Simulation summary

r²SCAN run on (100)-oriented orthorhombic Ga3AlN4 surface in #31 finished: E_surf = 2.1 J m⁻²
r2SCAN+rVV10 run on GeTe2 in I-42d, (103) surface finished: E_surf = 0.4 J m⁻²
r²SCAN run on (40-1)-oriented monoclinic TiW4 surface in #12 finished: E_surf = 3.2 J m⁻²
r2SCAN+rVV10 run on CsZnI3 in Cmc21, (100) surface finished: E_surf = 0.2 J m⁻²
r²SCAN run on (011)-oriented orthorhombic Hf3BeN surface in #63 finished: E_surf = 2.2 J m⁻²
r²SCAN run on (111)-oriented cubic Sr6HfO8 surface in #225 finished: E_surf = 1.2 J m⁻²
r²SCAN run on (01-18)-oriented rhombohedral Mn3Co4Ge surface in #166 finished: E_surf = 2.2 J m⁻²
r²SCAN run on (110)-oriented triclinic BaP8 surface in #2 (remark: may be polar) finished: E_surf = 0.6 J m⁻²
r²SCAN run on Ca4Ti3O10 in Pbca, (001) surface finished: E_surf = 0.9 J m⁻²
r²SCAN run on (20-21)-oriented hexagonal BaFeO3 surface finished: E_surf = 1.1 J m⁻²
r2SCAN+rVV10 run on (010)-oriented orthorhombic NaSn4Te5 surface in #71 finished: E_surf = 0.3 J m⁻²
r²SCAN run on Pr2Cu7Al3 in P2/m, (001) surface finished: E_surf = 1.4 J m⁻²